First-principles data

LDA against the same mixture predicts that tetragonal Be2TaB2 in I4/mmm, no. 139 (compare: mixture) has an energy in LDA above the mixture of its competing phases of 30 meV per atom.
a learned potential, harmonic, on a structure that the potential relaxed and DFT didn't gives hexagonal AlTc3 in P63/mmc, no. 194 a lowest optical phonon at Γ (negative if imaginary) by a learned potential of 37 cm⁻¹, a highest phonon at Γ without the LO shift by a learned potential of 338 cm⁻¹, a lowest phonon among the waves that double the cell (negative if imaginary) by a learned potential of 24 cm⁻¹, a most imaginary phonon (negative, or 0 if there is none) by a learned potential of 0 cm⁻¹, a top of the phonon spectrum by a learned potential of 353 cm⁻¹ and a mean phonon frequency by a learned potential of 183 cm⁻¹.
r2SCAN+rVV10 predicts that orthorhombic PdSrAs2 in Pmmm, no. 47 has a magnetic moment of 0.00 μB per atom.
r2SCAN+rVV10 predicts that ZnBe3I4Br4 in C2 has a magnetic moment of 0.00 μB per atom.
r2SCAN, for the best-conducting or the mean polarisation predicts that cubic Al2PtLi in Fm-3m, no. 225 has an energy of the lowest plasmon for the best-conducting or the mean polarisation of 2.28 eV.
GGA-PBEsol predicts that cubic Al2OsRu in Fm-3m, no. 225 has a formation energy of -0.49 eV per atom.
r²SCAN gives trigonal Rh3Ru2ReLi2 in P3m1, no. 156 (remark: the magnetic order is undecided) a magnetic moment of 0.06 μB per atom.
r²SCAN gives rhombohedral Ti3CaN4 in R-3m, no. 166 a formation energy of -1.79 eV per atom.
r²SCAN predicts that tetragonal VCu2LiSe4 in P-42m, no. 111 has a density of 4.36 g/cm³, an energy above competing phases of 3 meV/atom and a cohesive energy of 3.78 eV/atom.
GGA-PBEsol gives tetragonal Rh2SrGe2 in I4/mmm, no. 139 a phonon-limited resistivity at 300 K of 15.0 μΩ cm.
r2SCAN+rVV10 predicts that monoclinic ordered BiI0.5Cl0.5 in C2/m, no. 12 has an electron effective mass of 0.23 electron masses.
GGA-PBEsol predicts that tetragonal Ag2Pd in I4/mmm, no. 139 has a formation energy of -0.05 eV per atom.